Computed values

## Nb<sub>4</sub>Ru intermetallic (Fmmm)
vdW-DF2 results
V/N: 18.4 Å³ per atom

## Pt<sub>2</sub>CuGa intermetallic (P4/mmm)
DFT (LDA) results
V/N: 13.5 Å³ per atom

## Pt<sub>8</sub>NiAu intermetallic (P4/m)
EAM (force field) results
V/N: 14.8 Å³ per atom

## NbSnS<sub>2</sub>Se<sub>2</sub> (P-6m2), at 0.5 GPa
HSE06+D3(BJ) results
remark: without LO-TO splitting
top zone-centre optical mode: 385 1/cm

## Ba<sub>2</sub>GeS<sub>4</sub> (Ama2), on the lattice of Ba2SiS4
DFT-PBEsol results
static ε<sub>r</sub>: 11.4

## BaPt<sub>2</sub>Au<sub>4</sub> intermetallic (I4/mmm)
vdW-DF-cx results
V/N: 19.3 Å³ per atom

## Pd<sub>3</sub>Ni<sub>3</sub>GeSi<sub>2</sub> (P-6)
DFT-PBEsol results
lowest zone-center optical phonon frequency (negative if imaginary): 106.9 1/cm
basal-plane resistivity due to electron-phonon scattering at room temperature: 18.59 micro-ohm cm
c-axis resistivity due to electron-phonon scattering at room temperature: 18.01 micro-ohm cm
λ<sub>ep</sub>: 0.211
electronic mean free path ℓ at room temperature: 12.17 nm

## K<sub>2</sub>TlTaSe<sub>4</sub> (potassium thallium tantalum selenide) (I-42m), on the lattice of Rb2TlTaSe4
r2SCAN+D3(BJ)-ATM results
lowest zone-center optical phonon frequency (negative if imaginary): 34.77 1/cm
relative permittivity ε<sub>r</sub> (electronic contribution, averaged over directions): 4.665
n<sub>avg</sub> (long-wavelength limit, mean over directions): 2.160
birefringence Δn (n<sub>e</sub> − n<sub>o</sub>): 0.349

## wolframite-type ScTaO<sub>4</sub>
GW (G₀W₀@HSE06) results
calculated min. direct gap: 6.502 eV

## WFeCoSi (tungsten iron cobalt silicide) (F-43m)
DFT-PBEsol results
lowest zone-center optical phonon frequency (negative if imaginary): 193.9 1/cm

## YAgSSe (R-3m)
DFT (r2SCAN) results
ΔE<sub>f</sub>: -1.48 eV/atom

## Ag2SnSTeSe (Cc)
hybrid DFT (HSE06) results
remark: doubtful: it includes the strain energy of another functional's geometry
ΔE<sub>mix</sub> vs. Cmc21 Ag<sub>2</sub>SnSSe<sub>2</sub> and Cmc21 Ag<sub>2</sub>SnSTe<sub>2</sub>: 1.956 meV atom⁻¹